Simulation summary

Al$_{4}$Ba (No. 139) (ε$_{biax}$ = -1.5% in the (100) plane) was studied in PBEsol, where its density of states within about 0.2 eV of the Fermi level equals 0.272 states/eV per atom.

Within LDA (VWN), CoAuSn8 (C222) (-1% uniaxial strain along [100]) is found to have a density of states within about 0.2 eV of the Fermi level of 0.391 states/eV per atom.

Within r2SCAN+rVV10, NbZrS2Te2 (P-6m2) is found to have a density of states within about 0.2 eV of the Fermi level of 0.823 states/eV per atom.

Within PBEsol, ordered SnSe$_{0.5}$Te$_{0.5}$ (No. 123) (using the Ge$_{2}$SeTe cell parameters) is found to have a density of states within about 0.2 eV of the Fermi level of 0.129 states/eV per atom.

ZrN (P63/mmc) (+3% biaxial strain in the (0001) plane, other dimensions held) was studied in r2SCAN, where its density of states within about 0.2 eV of the Fermi level equals 0.250 states/eV per atom.

Within r2SCAN, WTiSi$_{4}$ (No. 65) is found to have a density of states within about 0.2 eV of the Fermi level of 0.342 states/eV per atom.

Within rSCAN, ScRuPd (Imma) is found to have a density of states within about 0.2 eV of the Fermi level of 0.707 states/eV per atom.

TiNbSr$_{2}$O$_{6}$ (No. 123) (ε$_{biax}$ = -1.5% in the (110) plane) was studied in PBEsol (remark: doubtful: the k-mesh, or the interpolation on it, may be too coarse), where its density of states within about 0.2 eV of the Fermi level equals 0.186 states/eV per atom.

austenitic GaMnNi$_{2}$ was studied in PBE, where its density of states within about 0.2 eV of the Fermi level equals 0.674 states/eV per atom, its mean Fermi velocity equals 4.173 10⁵ m/s, its spin polarisation near the Fermi level equals -32.07 % and its largest spin moment on one atom equals 3.230 μB. As measured, GaMnNi2 (Fm-3m) has an ordered moment of 3.86 μB (L2_1, for Mn).

Within rev-vdW-DF2, ZnPtCd$_{2}$ (No. 123) (ε$_{biax}$ = -3.6% in the (001) plane) is found to have a density of states within about 0.2 eV of the Fermi level of 0.350 states/eV per atom.

SnAuCe (No. 186) (uniaxially strained by +2% along [0001]) was studied in PBEsol (remark: doubtful), where its density of states within about 0.2 eV of the Fermi level equals 2.118 states/eV per atom.

ordered PtGe$_{0.25}$Si$_{0.75}$ (No. 6) (ε$_{biax}$ = +2.4% in the (100) plane, all other strains zero) was studied in PBE, where its density of states within about 0.2 eV of the Fermi level equals 0.279 states/eV per atom, its energy relative to the unstrained cell equals 19.03 meV/atom and its mean in-plane stress, positive in tension equals 7.593 GPa.

Within PBEsol, Al$_{2}$InBAs$_{4}$ (No. 156) is found to have a density of states within about 0.2 eV of the Fermi level of 0.058 states/eV per atom.

MoZr$_{2}$CN$_{2}$ (No. 156) was studied in PBE, where its density of states within about 0.2 eV of the Fermi level equals 0.404 states/eV per atom.

InPbSi (P63/mmc) (on the lattice of LiPbSi) was studied in PBEsol, where its density of states within about 0.2 eV of the Fermi level equals 0.450 states/eV per atom.

Within SCAN, cubic Laves phase Al$_{2}$Lu (No. 227) (using the ScAl$_{2}$ cell parameters) is found to have a density of states within about 0.2 eV of the Fermi level of 0.572 states/eV per atom.

Mo2N (I41/amd) (+2.4% biaxial strain in the (001) plane) was studied in LDA, where its density of states within about 0.2 eV of the Fermi level equals 0.668 states/eV per atom.

Within PBEsol, BaSb2 (P21/m) (+3% uniaxial strain along [010], other dimensions held) (remark: doubtful) is found to have a density of states within about 0.2 eV of the Fermi level of 0.175 states/eV per atom.

ordered ZnS$_{0.25}$Se$_{0.75}$ (No. 123) was studied in r2SCAN, where its density of states within about 0.2 eV of the Fermi level equals 0.228 states/eV per atom.

Within LDA, L12 AgAu$_{3}$ (remark: doubtful) is found to have a density of states within about 0.2 eV of the Fermi level of 0.253 states/eV per atom and a mean Fermi velocity of 10.52 10⁵ m/s.

RuCu (P4/mmm) was studied in revPBE, where its density of states within about 0.2 eV of the Fermi level equals 1.461 states/eV per atom and its mean Fermi velocity equals 3.545 10⁵ m/s.

LaB6 (Pm-3m) was studied in PBEsol, where its density of states within about 0.2 eV of the Fermi level equals 0.129 states/eV per atom, its shear modulus (Hill average) equals 134.4 GPa, its Young's modulus (Hill average) equals 323.2 GPa, its elastic constant C11 equals 489.5 GPa, its elastic constant C12 equals 26.91 GPa and its elastic constant C44 equals 91.91 GPa. In the lab, it shows a Young's modulus of 400 GPa, a C11 of 474 GPa (single crystal, 200 K, ultrasonic), a C12 of 18 GPa (single crystal, 200 K, ultrasonic) and a C44 of 90.1 GPa (single crystal, 300 K, sound velocity).

MnS$_{2}$ (manganese disulphide) (No. 58) (uniaxially strained by +0.75% along [100]) was studied in r2SCAN, where its density of states within about 0.2 eV of the Fermi level equals 0.202 states/eV per atom and its largest spin moment on one atom equals 1.469 μB. When unstrained MnS2 (Pa-3) is measured, the ordered moment is 5 μB (for Mn, 4.2 K).

Within r2SCAN, Cu$_{5}$Pt (No. 65) (under uniaxial strain of +2% in the [001] direction, other dimensions fixed) is found to have a density of states within about 0.2 eV of the Fermi level of 0.298 states/eV per atom, an energy relative to the unstrained cell of 3.105 meV/atom and a uniaxial stress, positive in tension of 4.486 GPa.